1. (10-10)-oriented Ti2SiN surface (P63/mmc), slab: large: r²SCAN adsorption energy of H by r2SCAN -0.20 eV
2. (101)-oriented HgCo2Y6 surface (Immm): r²SCAN work function 3.50 eV
3. In4SrLi (Immm): r²SCAN+rVV10 volume 26.7 Å³ per atom
4. Hf3ScN2 (P-3m1): r²SCAN elongation of the equilibrium shape 1.06, flatness of the equilibrium shape 1, mean surface energy of the equilibrium shape 1.701 J/m², formation energy of a 5 nm particle -1.115 eV per atom, sphericity of the equilibrium shape 0.88
5. La4SiO2 (I4/mmm): r²SCAN density 6.69 g/cm³, energy above competing phases 125 meV/atom, cohesive energy 5.61 eV/atom, states at Fermi level 0.43 per eV per atom
6. Bi8Ge5O24C (I-4): r²SCANh computed least direct gap 4.57 eV, computed band gap with spin-orbit coupling 4.13 eV, density 7.17 g/cm³, energy above competing phases 50 meV/atom
7. RuLiP (P4/nmm): r²SCAN density 5.05 g/cm³, energy above competing phases -67 meV/atom, cohesive energy 4.53 eV/atom, states at Fermi level 0.28 per eV per atom
8. BeZnS2 (I-42d): r²SCAN formation energy -1.09 eV per atom